Calculated properties

Q: What does HSE06 hybrid DFT give for near-interfacial nitrogen vacancy in the Al$_2$O$_3$/GaN(0001) system (4.1 Å into the GaN from interface 1 (Ga-face (0001) GaN against Al$_2$O$_3$), site bonded to 4 Ga) (remark: one site in one model)?
A: The net spin polarization N↑ − N↓ in charge state +1 is 0.00 Bohr magnetons and the shortest Ga–Ga internuclear distance across the vacancy with defect charge q = +1 is 3.21 Å.

Q: What does PBE0-D3(BJ)/SMD//B3LYP-D4 with no outer waters give for the aqueous conversion of [Y(C3H2O4)(H2O)5]⁺ (capped trigonal prismatic, singlet, ligand bound by 2 carboxyl O) to [Y(C3H2O4)(H2O)8]⁺ (tricapped trigonal prismatic, singlet, ligand bound by 1 carboxyl O) (balanced by liquid water; ligand, in any protonation state: malonate) (remark: not checked against measurements)?
A: The standard Gibbs free energy change at 25 °C is 39.1 kJ mol⁻¹.

Q: What does DFT-LDA give for rutile TiO2 with 4 interstitial H and 1 Ti vacancy in 8 formula units (lowest arrangement found, stress-free, space group P1, the ideal rutile cell's axes a ≤ b) (remark: the same calculation in PBEsol on the r2SCAN+rVV10 structure missed its lab check)?
A: The clamped-ion permittivity ε$_∞$,a is 6.34, the high-frequency relative permittivity ε$_∞$ in the b direction is 6.34 and the ε^∞_cc is 7.15.

Q: What does DD-r²SCAN give for an Os$_{Zr}$ center in monoclinic zirconia [P2$_1$/c] (total spin moment of 0 μB in the -2 charge state and 1 μB in the -3 charge state, with a metastable structure in the -2 charge state) (remark: one charge is never the lowest (negative U))?
A: The configuration-coordinate difference ΔQ between the q = -2 and q = -3 equilibrium geometries is 17.95 amu^½ Å and the ΔR$_{max}$ between charge states -2 and -3 is 1.24 Å.

Task: estimate the ωB97X-D3(BJ) result for gaseous SiH3(NC4H8)⁺ (doublet, cation of: (pyrrolidino)silane).
Answer: Si partial atomic charge (Hirshfeld) 0.48 e, net Hirshfeld charge on each monatomic H ligand of the central Si -0.03 e, Hirshfeld charge on the pyrrolidino ligand 0.61 e, Hirshfeld spin population on the Si atom 0.04, Hirshfeld spin on each terminal H bound directly to the central Si 0.03 and Hirshfeld spin population on the pyrrolidino ligand 0.93

Task: estimate the HSE06 on r²SCAN geometries result for an O atom (neighbours Ga at 1.85 Å (which has 4 O), Zn at 1.97 Å (4 O), Ga at 2.09 Å (5 O), Zn at 2.11 Å (6 O); 2.4 Å from the defect) at interstitial H (charge 0; as H on metal; nearest metals Zn at 1.7 Å, Ga at 2.2 Å, Zn at 2.8 Å, Ga at 2.8 Å and Ga at 3.0 Å) in InGaZnO$_4$ in the amorphous state (remark: a learned potential made the glass; this form is never the stable one in HSE06).
Answer: ¹⁷O isotropic hyperfine coupling constant -24.6 MHz, smallest-magnitude principal value of the ¹⁷O hyperfine tensor -13.7 MHz, ¹⁷O hyperfine principal value (intermediate in magnitude) -13.9 MHz and ¹⁷O HFC tensor principal value of greatest magnitude -46.3 MHz

Task: estimate the scalar-relativistic MP2 result for an isolated Co⁰–Te⁰ atom pair (lowest-lying state found, measured from the free-atom dissociation limit) (remark: not checked against measurements).
Answer: interaction potential at an internuclear distance of 1.4 Å 23.42 eV, interaction potential at an internuclear distance of 1.5 Å 13.94 eV, interaction potential at an internuclear distance of 1.6 Å 8.040 eV and interaction potential at an internuclear distance of 1.8 Å 1.991 eV

Q: What does ωB97M-V//ωB97X-D3(BJ) give for gaseous Ga(MeCp)Me2 (name: dimethyl(methylcyclopentadienyl)gallium)?
A: The ΔE$_{relax}$ (cation, neutral geometry → cation geometry) is -0.60 eV.

Task: estimate the ωB97M-V/SMD//B3LYP-D4 with no outer waters result for [MoO(HO$_2$)(O$_2$)$_2$(H$_2$O)]- (solvent: water) (roughly pentagonal bipyramidal, singlet, ligand bound by 5 O, protonated at O; ligand, in any protonation state: peroxide).
Answer: q$_{IAO}$(Mo) 1.81 e, mean intrinsic atomic orbital (IAO) charge per O$_2$ ligand -0.90 e, q$_{IAO}$(HO$_2$ ligand) -0.51 e, sum of IAO atomic charges over the coordinated water molecule 0.08 e, IAO-derived charge on the oxo (=O) ligand -0.57 e and net atomic charge of the most positive H from IAO population analysis 0.421 e

Task: estimate the HSE06 hybrid DFT result for Pd atom adsorbed on the surface of a freestanding 1T-PtSe$_2$ monolayer (remark: not checked against measurements).
Answer: binding energy of the free neutral atom to the sheet (positive if bound) 1.74 eV

Q: What does r²SCAN+rVV10 give for the Zr_Hf defect at the head-to-tail 90° (011) domain wall in Pca21 HfO$_2$ (twin variants related by abc → acb, charge state 0, defect coordinates (0, 0, 0) referred to the paraelectric parent cell, one defect in 74 Å² of wall, wall moves by O displacements within the original cation tetrahedra) (remark: not checked against measurements)?
A: The energy barrier for the domain wall to step through the defect in the easier direction is 0.060 eV, the migration barrier for the domain-wall step through the defect, harder direction is 0.075 eV, the maximum cumulative energy rise as the domain wall passes the defect, easier direction is 0.079 eV, the ΔE$_{barrier}$ for the DW to pass the defect, overall, harder direction is 0.081 eV and the energy barrier for moving the defect-free domain wall over the same wall area is 0.069 eV.

Q: What does PW6B95-D3(BJ)//ωB97X-D3(BJ) (ωB97X-V for some structures) give for the gas-phase ligand exchange WF6 + Al(CH3)2Cl → WClF5 + Al(CH3)2F (remark: not checked against measurements)?
A: The enthalpy change at 298 K from the separated reactants to the singlet activated complex of step 2 of 2 is 20.0 kJ mol⁻¹.

Q: What does RPBE on r²SCAN+rVV10 geometries give for one Rh atom on a substrate-free 1T-SnS$_2$ single layer with an isolated S vacancy in the upper atomic plane of S (remark: not checked against measurements)?
A: The activation energy for penetration of the sheet from its lowest-energy site is 2.29 eV.

Q: What does a mean-field microkinetic model on optB88-vdW//rev-vdW-DF2 (worse than guessing on published processes) give for thermal ALD of CoAl on Al/Co-terminated CoAl(110) from Co(Me-amd)2, then Al(N(CH3)2)3, then H2 (doses: 10 Pa for 2 s then 100 Pa for 10 s then 100 Pa for 10 s, with 5 s purges, Me-amd: N,N'-dimethylacetamidinate) (remark: this model missed its lab check; the model has no sink for the precursor's carbon, so any that stays limits growth; self-limited growth, with solid AlN favoured)?
A: The net Al loading per cycle at T = 300 °C is 5.8 atoms/nm² and the net Co loading per cycle at T = 300 °C is 5.8 atoms/nm².

Task: estimate the r²SCAN+rVV10 result for a surface Ru atom (bonded to 9 Ru, and to 2 C of the adsorbate; level with the adsorbate-free surface's top heavy atom) beside reacted PhSH (split into C6H5S (on Ru) and H (on Ru)) on clean Ru(0001) surface (surface coverage 0.99 nm⁻²) (remark: other products may be lower).
Answer: shortest Ru-Ru bond distance 2.59 Å, d$_{max}$(Ru–Ru) 2.76 Å, minimum Ru–C bond distance to the adsorbed species 2.17 Å and Ru-C bond length to adsorbate (max) 2.55 Å

Task: estimate the ωB97X-D3(BJ) result for the product complex of the gas-phase reaction Hf(CH3O)(MeCp)2(CH3) + Si(NH2)4 → Hf(CH3O)(MeCp)2(NH2) + Si(CH3)(NH2)3 (singlet; second reactant: a molecular model of an amino group; surface modeled: silicon nitride).
Answer: distance between the Hf and C atoms whose bond is broken in the reaction 5.72 Å, hafnium-carbon bond order from Mayer analysis for the bond that the reaction breaks 0.00, distance between the Si and N atoms whose bond is broken in the reaction 4.71 Å, silicon-nitrogen bond order from Mayer analysis for the bond that the reaction breaks 0.00, separation of the hafnium and nitrogen atoms between which the reaction forms a bond 2.08 Å and Hf-N Mayer bond order (bond formed by the reaction) 0.99

Q: What does HSE06 on r²SCAN geometries give for a Ga atom (neighbours O at 1.82, 1.85 and 1.86 Å; nearest metal Zn at 2.97 Å; 2.07 Å from the defect) with the most spin in its sphere at an O vacancy holding two H (charge +1; as one H on metal and a hydroxyl; the missing O was bonded to 2 Ga and 2 Zn; nearest metals Zn at 1.7 Å, Ga at 1.9 Å, Ga at 2.3 Å, Zn at 2.5 Å and Ga at 3.4 Å) in amorphous In-Ga-Zn oxide (In:Ga:Zn = 1:3:2) (remark: a learned potential made the glass; it may ionize in a larger cell; this form is never the stable one in HSE06)?
A: The atomic s spin population ρ$_s$ in the PAW sphere is 0.068 electrons, the p contribution to the atom's net spin in its projector augmented-wave (PAW) sphere is 0.083 electrons and the d contribution to the atomic spin moment inside the PAW sphere is 0.018 electrons.

Q: What does optB88-vdW//r²SCAN+rVV10 give for the reaction AsH3 → AsH2* + H* on clean p(2×2)-reconstructed Ge(100) surface with asymmetric dimers (A = 1.28 nm² per cell) (remark: not checked against measurements)?
A: The adsorbed-product state energy with respect to the isolated reactants is -1.26 eV.

Q: What does r²SCAN with a full core hole give for an O atom (neighbours Ga at 1.82 Å (which has 5 O), Zn at 1.87 Å (4 O), Zn at 1.95 Å (5 O)) in amorphous In-Ga-Zn oxide (In:Ga:Zn = 2:1:2) (defect-free, quenched sample 2, 1 eV broadening, energy scale calibrated to ZnO's measured peak) (remark: such values missed their lab check; a learned potential made the glass)?
A: The oxygen K-edge photoabsorption onset (defined by σ reaching 0.25 Mb) is 532.15 eV, the O K-edge XAS centroid (528–548 eV) is 538.74 eV, the energy position of peak 1 of 4 in the O K-edge X-ray absorption near-edge structure is 534.5 eV, the hν at the 2nd of 4 O K-edge absorption maxima is 537.0 eV, the hν at O K-edge XAS peak 3 of 4 is 541.2 eV and the O K-edge XAS peak position (4th of 4 peaks) is 544.7 eV.

Q: What does transition-state theory on RPBE with r²SCAN+rVV10's prefactor give for Mo/NiSi(010) (single adatom, clean surface, Pnma setting with b shortest) (remark: the same calculation in r2SCAN+rVV10 missed its lab check on barriers; probably depends on the cell's size; the thin slab distorts; the surface is metastable, as it has a lower form)?
A: The surface-diffusion hop rate per path, second-lowest-barrier direction, 25 °C is 1.7e-34 s⁻¹, the surface-diffusion hop rate per path, second-lowest-barrier direction, 100 °C is 4.6e-25 s⁻¹, the surface-diffusion hop rate per path, second-lowest-barrier direction, 250 °C is 2.7e-14 s⁻¹ and the surface-diffusion hop rate per path, second-lowest-barrier direction, 400 °C is 2.5e-08 s⁻¹.

Task: estimate the PBE0-D3(BJ)//ωB97X-D3(BJ) result for the NbF$_4$(C$_2$H$_4$) + F channel of gas-phase NbF$_5$(C$_2$H$_4$) dissociation (remark: not checked against measurements).
Answer: BDE at 0 K 4.94 eV

Task: estimate the RPBE ΔSCF on r²SCAN+rVV10 geometries result for a C atom (bonded to 2 H, C and S) of intact adsorbed BuSH on clean Mo(110) surface (surface coverage 0.89 nm⁻²) (remark: not checked against measurements; at best metastable, as a reacted form is lower).
Answer: core-level C 1s binding-energy shift (relative to C bonded to 2 H, C and S in gaseous BuSH, after adding the adsorbate-free surface's work function) -1.69 eV

Task: estimate the r2SCAN meta-GGA result for interstitial N in 4H-SiC [P63mc] (in the lowest form on its migration path) (remark: a rival form or path lies close; not checked against measurements).
Answer: relaxation volume in charge state 0 11.5 Å3

Q: What does r2SCAN meta-GGA give for an adatom of hafnium on the CrB-type HfAl(001) surface terminated by both Al and Hf atoms (bulk-terminated surface) (remark: not checked against measurements; its lowest form is Hf on Al's site plus Al adatom; uses lower magnetic states in which it wasn't relaxed; this ideal face wouldn't be stable in equilibrium)?
A: The effective formation energy, measured from the perfectly stoichiometric bulk crystal at 300 °C is 0.02 eV.